1. diamond cubic Si in Fd-3m, Sn on Si's site next to interstitial N, charge 0, spin 1/2, about Cs symmetry, nucleus: Si with 1 N at 1.76 Å and 3 Si at 2.33 to 2.44 Å, 3.05 Å from the atom with the most spin: r2SCAN on HSE06 geometries (remark: sensitive to the k-mesh; the isotropic part lacks core polarization) isotropic hyperfine constant a(²⁹Si) -46.0 MHz, axial component b of the ²⁹Si hyperfine tensor (A∥ = a + 2b) -0.54 MHz